Computed values

the gas-phase ion-pair formation e⁻ + Sn(OH)(OiPr) → Sn(OH)⁻ + OiPr⁺ (rearranged) + e⁻ / ωB97M-V//ωB97X-D3(BJ) (remark: not checked against measurements) / thermochemical threshold energy at 0 K 8.33 eV
the gas-phase ion-pair formation e⁻ + MnBr(CO)2 → MnBr(CO)⁻ + CO⁺ + e⁻ / r²SCAN-D4//ωB97X-D3(BJ) (remark: not checked against measurements) / thermochemical threshold energy at 0 K 13.18 eV
gas-phase dissociative electron attachment e⁻ + SiMe2F2 → SiMe2F + F⁻ / CCSD(T)//ωB97X-D3(BJ) (remark: not checked against measurements) / thermochemical threshold energy at 0 K 3.71 eV
the gas-phase dissociative ionization e⁻ + NH2OH → HONH⁺ + H + 2 e⁻, parent molecule: hydroxylamine / B2GP-PLYP-D3(BJ)//ωB97X-D3(BJ) (remark: this method's mean absolute error is over its lab check's limit) / thermochemical threshold energy at 0 K 13.05 eV